Fe₆SnGe₂Si₃ in P3m1, #156, +3.6% uniaxial strain along [0001] by PBEsol => volume 13.8 Å³/atom
AuInSSe in I2₁2₁2₁, #24 by MACE-MPA-0 (machine-learned potential) => volume 26.5 Å³/atom
Pb₂HfZrO₆ (lead hafnium zirconium oxide) in P4/mmm, #123, on the lattice of Pb2HfTiO6 by PBE => calculated minimum direct band gap 2.331 eV
LaIrGe₃ (lanthanum iridium germanide) in I4mm, #107, +1% biaxial strain in the (001) plane by MACE-MPA-0 (machine-learned potential) => strain energy E_s 2.491 meV atom⁻¹, average of the two in-plane principal stresses (tension taken as positive) 1.937 GPa
PbSnNb2O6 in P4/mmm, +2.4% biaxial strain in the (100) plane by PBEsol (remark: doubtful) => strain energy E_s 16.48 meV atom⁻¹
Pb₅CdTe₆ (lead cadmium telluride) in C2/m, #12 by GFN1-xTB (tight binding) => isotropic shear modulus μ (Hill approximation) 34.67 GPa, Hill Young's modulus E_H 90.28 GPa, Poisson's ratio (Hill) 0.302, v_L (polycrystal) 3.724 km/s, transverse acoustic velocity v_T in polycrystalline form 1.984 km/s, Debye temperature from elastic constants 212.2 K
Y₂HfTiO₇ (yttrium hafnium titanium oxide) in Cm, #8 by PBEsol => volume 15.2 Å³/atom
CeFeRuP₂ (cerium iron ruthenium phosphide) in I4̄m2, #119 by LDA (remark: doubtful) => near-Fermi-level density of states (DOS, window half-width ≈ 0.2 eV) 0.985 states/eV per atom